Gd5Bi3 [P63/mcm, No. 193]
functional: r²SCAN
net magnetization: 0.0 μB/atom

ordered W0.875Mo0.125 [R-3m, No. 166]
functional: r²SCAN
net magnetization: 0.0 μB/atom

Ni2Ir [Cmcm]
functional: r²SCAN
net magnetization: 0.7 μB/atom

Mg3Ga2Se6 [R3, No. 146]
functional: r²SCAN+rVV10
net magnetization: 0.0 μB/atom

Ti2CrB2 [P4/mbm, No. 127]
functional: GGA-PBEsol
net magnetization: 0.0 μB/atom

As3Se2 [R-3m, No. 166]
functional: r²SCAN+D4
net magnetization: 0.0 μB/atom

B4 MgS
functional: r²SCAN
net magnetization: 0.0 μB/atom

NiSbSe [P213, No. 198]
functional: r²SCAN
net magnetization: 0.0 μB/atom

Sr3Nb4O12 [Im-3, No. 204]
functional: r²SCAN
net magnetization: 0.0 μB/atom

Ti5Si3B [P63/mcm, No. 193]
functional: r²SCAN
net magnetization: 0.0 μB/atom

ilmenite KSbO3
functional: HSE06+D3
net magnetization: 0.0 μB/atom

AuAlSe2 [I-42d]
functional: r²SCAN+rVV10
net magnetization: 0.0 μB/atom